Simulation summary

| Crystal | Case | Theory | Remark | Result |
|---|---|---|---|---|
| non-crystalline In-Zn oxide of metal composition In:Zn = 1:3 | Zn atom (bonded to 4 O at 1.89 to 2.11 Å), defect-free, quenched sample 2 | LAK on r²SCAN geometries | such values missed their lab check; a learned potential made the glass | quadrupole coupling C_Q of ⁶⁷Zn 27.9 MHz |
| In-Ga-Zn oxide (amorphous, 1:1:4 metal atomic ratio) | Zn atom (bonded to 4 O; 3.13 Å from the defect) at interstitial H (charge -1; as a hydroxyl; nearest metals In at 2.5 Å, Zn at 2.7 Å, Zn at 2.7 Å, Zn at 2.7 Å and Zn at 2.7 Å) | HSE06 on r²SCAN geometries | such values missed their lab check; a learned potential made the glass; metals trap two of the electrons, and in HSE06 such forms are almost never as stable as charge +1; includes a lasting rearrangement of the glass | quadrupole coupling C_Q of ⁶⁷Zn 36.0 MHz |
| In-Ga-Zn oxide (amorphous, 3:1:2 metal atomic ratio) | Zn atom (bonded to 4 O at 1.87 to 2.07 Å), defect-free, quenched sample 1 | LAK on r²SCAN geometries | such values missed their lab check; a learned potential made the glass | quadrupole coupling C_Q of ⁶⁷Zn -30.2 MHz |
| In-Ga-Zn oxide (amorphous, 1:3:2 metal atomic ratio) | Zn atom (bonded to 5 O; 3.60 Å from the defect) at an O vacancy holding one H (charge -1; as H on metal; the missing O was bonded to 2 Ga and 1 Zn; nearest metals Zn at 1.2 Å, Ga at 1.8 Å, Ga at 2.2 Å, Zn at 3.1 Å and Zn at 3.6 Å) | r2SCAN | such values missed their lab check; a learned potential made the glass; metals trap two of the electrons, and in HSE06 such forms are almost never as stable as charge +1; includes a lasting rearrangement of the glass; the sign means little, as η is near 1 | quadrupole coupling C_Q of ⁶⁷Zn -13.7 MHz; field-gradient asymmetry η 0.98 |
| In-Ga-Zn oxide (amorphous, 2:1:3 metal atomic ratio) | Zn atom (neighbours O at 1.93, 2.09 and 2.12 Å; H at 1.62 Å; nearest metal Zn at 2.94 Å; 1.62 Å from the defect) at an O vacancy holding two H (charge 0; as two H on metals; the missing O was bonded to 1 In, 1 Ga and 2 Zn; nearest metals Ga at 1.9 Å, Zn at 2.1 Å, Zn at 2.1 Å, In at 2.4 Å and Zn at 3.3 Å) | r2SCAN | such values missed their lab check; a learned potential made the glass | quadrupole coupling C_Q of ⁶⁷Zn -27.0 MHz; field-gradient asymmetry η 0.27 |
| In-Ga-Zn oxide (amorphous, 1:1:2 metal atomic ratio) | Zn atom (neighbours O at 1.90, 1.96, 1.99 and 2.13 Å; nearest metal Ga at 2.72 Å; 2.5 Å from the defect) at interstitial H (charge +1; as a hydroxyl; nearest metals In at 2.5 Å, Zn at 2.5 Å, In at 2.7 Å, In at 2.7 Å and Zn at 2.7 Å) | LAK on r²SCAN geometries | such values missed their lab check; a learned potential made the glass | quadrupole coupling C_Q of ⁶⁷Zn -21.1 MHz; field-gradient asymmetry η 0.32 |
| amorphous form of InGaZnO4 | Zn atom (bonded to 4 O; 3.24 Å from the defect) at an O vacancy holding one H (charge -1; as H on metal; the missing O was bonded to 2 Ga and 1 Zn; nearest metals Ga at 1.6 Å, Zn at 1.6 Å, Ga at 1.9 Å, Zn at 3.6 Å and Ga at 3.8 Å) | HSE06 on r²SCAN geometries | such values missed their lab check; a learned potential made the glass; metals trap two of the electrons, and in HSE06 such forms are almost never as stable as charge +1; includes a lasting rearrangement of the glass | quadrupole coupling C_Q of ⁶⁷Zn 30.5 MHz |
| In-Ga-Zn oxide (amorphous, 2:2:1 metal atomic ratio) | Zn atom (bonded to 4 O at 1.91 to 2.09 Å), defect-free, quenched sample 6 | HSE06 on r²SCAN geometries | such values missed their lab check; a learned potential made the glass; the sign means little, as η is near 1 | quadrupole coupling C_Q of ⁶⁷Zn 20.3 MHz |
| In-Ga-Zn oxide (amorphous, 1:2:1 metal atomic ratio) | Zn atom (bonded to 4 O; 2.47 Å from the defect) at interstitial H (charge +1; as a hydroxyl; nearest metals Zn at 2.5 Å, Zn at 2.5 Å, Zn at 2.5 Å, Ga at 3.2 Å and Ga at 3.2 Å) | r2SCAN | such values missed their lab check; a learned potential made the glass | quadrupole coupling C_Q of ⁶⁷Zn 24.3 MHz; field-gradient asymmetry η 0.76 |
| In-Ga-Zn oxide (amorphous, 4:2:3 metal atomic ratio) | Zn atom (bonded to 5 O; 2.95 Å from the defect) at interstitial H (charge -1; as a hydroxyl; nearest metals In at 2.6 Å, In at 2.8 Å, Zn at 2.8 Å, In at 2.9 Å and Zn at 3.0 Å) | r2SCAN | such values missed their lab check; a learned potential made the glass; it may ionize in a larger cell; metals trap two of the electrons, and in HSE06 such forms are almost never as stable as charge +1; the sign means little, as η is near 1 | quadrupole coupling C_Q of ⁶⁷Zn -11.4 MHz; field-gradient asymmetry η 0.99 |
| In-Ga-Zn oxide (amorphous, 1:3:6 metal atomic ratio) | Zn atom (bonded to 5 O; 3.29 Å from the defect) at an O vacancy holding one H (charge +1; as H on metal; the missing O was bonded to 1 In, 1 Ga and 1 Zn; nearest metals Ga at 2.0 Å, Zn at 2.3 Å, In at 2.7 Å, Zn at 3.3 Å and Zn at 3.5 Å) | LAK on r²SCAN geometries | such values missed their lab check; a learned potential made the glass; includes a lasting rearrangement of the glass; the sign means little, as η is near 1 | quadrupole coupling C_Q of ⁶⁷Zn 13.6 MHz |
| In-Ga-Zn oxide (amorphous, 2:1:2 metal atomic ratio) | Zn atom (bonded to 3 O and 1 H; to 4 O without the defect; 1.74 Å from the defect) at an O vacancy holding one H (charge -1; as H on metal; the missing O was bonded to 1 In, 1 Ga and 2 Zn; nearest metals Ga at 1.5 Å, In at 1.9 Å, Zn at 2.2 Å, In at 3.0 Å and In at 3.6 Å) | HSE06 on r²SCAN geometries | such values missed their lab check; a learned potential made the glass; metals trap two of the electrons, and in HSE06 such forms are almost never as stable as charge +1 | quadrupole coupling C_Q of ⁶⁷Zn 35.1 MHz |
| non-crystalline Ga-Zn oxide of metal composition Ga:Zn = 1:2 | Zn atom (bonded to 4 O at 1.88 to 2.04 Å), defect-free, quenched sample 2 | r2SCAN | such values missed their lab check; a learned potential made the glass | quadrupole coupling C_Q of ⁶⁷Zn 30.5 MHz; field-gradient asymmetry η 0.56 |
| amorphous Ga-Zn oxide (Ga:Zn = 5:1) | Zn atom (bonded to 3 O; to 4 O without the defect; 3.30 Å from the defect) at interstitial H (charge -1; as H on metal; nearest metals Ga at 1.5 Å, Ga at 1.8 Å, Ga at 3.0 Å, Ga at 3.1 Å and Ga at 3.2 Å) | HSE06 on r²SCAN geometries | such values missed their lab check; a learned potential made the glass; usually not the lowest form at this charge | quadrupole coupling C_Q of ⁶⁷Zn 43.6 MHz |
| non-crystalline Ga-Zn oxide of metal composition Ga:Zn = 1:5 | Zn atom (bonded to 4 O at 1.93 to 2.05 Å) (the higher in coupling of 2 such), defect-free, quenched sample 2 | r²SCAN with semicore states | such values missed their lab check; a learned potential made the glass | quadrupole coupling C_Q of ⁶⁷Zn 23.4 MHz |
| non-crystalline In-Zn oxide of metal composition In:Zn = 1:1 | Zn atom (bonded to 4 O; 3.37 Å from the defect) at an O vacancy holding one H (charge -1; as H on metal; the missing O was bonded to 1 In and 3 Zn; nearest metals Zn at 1.8 Å, Zn at 2.1 Å, In at 2.2 Å, Zn at 2.4 Å and Zn at 3.3 Å) | LAK on r²SCAN geometries | such values missed their lab check; a learned potential made the glass; it may ionize in a larger cell; metals trap two of the electrons, and in HSE06 such forms are almost never as stable as charge +1 | quadrupole coupling C_Q of ⁶⁷Zn -11.2 MHz |
| non-crystalline Ga-Zn oxide of metal composition Ga:Zn = 2:1 | Zn atom (bonded to 4 O; 3.85 Å from the defect) at an O vacancy holding one H (charge -1; as H on metal; the missing O was bonded to 2 Ga and 2 Zn; nearest metals Ga at 1.1 Å, Ga at 1.7 Å, Zn at 2.5 Å, Ga at 3.2 Å and Zn at 3.4 Å) | LAK on r²SCAN geometries | such values missed their lab check; a learned potential made the glass; metals trap two of the electrons, and in HSE06 such forms are almost never as stable as charge +1; includes a lasting rearrangement of the glass | quadrupole coupling C_Q of ⁶⁷Zn 38.3 MHz |
| In-Ga-Zn oxide (amorphous, 5:1:6 metal atomic ratio) | Zn atom (bonded to 5 O at 1.95 to 2.13 Å), defect-free, quenched sample 1 | HSE06 on r²SCAN geometries | such values missed their lab check; a learned potential made the glass | quadrupole coupling C_Q of ⁶⁷Zn 14.1 MHz |
| non-crystalline Ga-Zn oxide of metal composition Ga:Zn = 1:1 | Zn atom (with a share of the trapped electrons; neighbours O at 1.99, 2.02 and 2.29 Å; nearest metal Ga at 2.51 Å; 1.57 Å from the defect) at an O vacancy (charge 0; the missing O was bonded to 2 Ga and 1 Zn; nearest metals Zn at 1.6 Å, Ga at 1.6 Å, Ga at 2.7 Å, Zn at 3.7 Å and Ga at 3.7 Å) | HSE06 on r²SCAN geometries | such values missed their lab check; a learned potential made the glass | quadrupole coupling C_Q of ⁶⁷Zn 20.5 MHz; field-gradient asymmetry η 0.64 |